Computed values

Crystal, Case, Theory, Remark, Zn 2p binding-energy shift from the defect-free crystal in the initial-state approximation (average of 4 atoms 2.8 Å from the defect center) [eV], "Initial-state Zn 2p ΔBE referenced to the defect-free host (1 atom, distance to defect center 3.9 Å, algebraic minimum over 2 nonequivalent sites at that distance) [eV]", Initial-state Zn 2p core-level binding energy shift relative to the pristine crystal for an atom 3.9 Å from the defect center (higher value of 2 inequivalent site types at that distance) [eV], Initial-state Zn 2p core-level shift ΔE_B with respect to the perfect crystal for the atom at 4.5 Å from the defect centre [eV], Initial-state Zn 2p core-level shift ΔE_B with respect to the perfect crystal for the atom at 4.6 Å from the defect centre [eV]
wurtzite ZnO, "complex of a vacant Zn site and a substitutional Mg impurity at the Zn site, net charge -2 e", r2SCAN, "such values missed their lab check, which had only other elements", -0.98, -0.93, -0.78, -0.92, -0.92